DFT results

When the ligand transfer F* + SiHCl(CH3)2 → Cl* + SiHF(CH3)2, which hands Cl to a top Zr atom (originally bonded to 6 F) on amorphous form of ZrF4 (lateral cell area of 1.39 nm²) is calculated with r2SCAN+rVV10 (remark: one site of one small amorphous model), the length of the new Cl-Zr bond in the product is 2.32 Å.